Within HSE06, orthorhombic strontium gallium germanide (SrGa2Ge4) in Cmc2_1 is found to have a theoretical band gap of 0.0 eV. Experiment gives YCu (B2 (CsCl type), Pm-3m) a band gap of 0 eV (a metal, no gap). Within r2SCAN, B27 YCu is found to have a theoretical band gap of 0.0 eV. Within DD-r²SCANH, monoclinic calcium oxide (CaO2) in C2/c is found to have a theoretical band gap of 7.2 eV. orthorhombic strontium iridium silicide (Sr2IrSi5) in Amm2 was studied in r2SCAN, where its theoretical band gap equals 0.0 eV.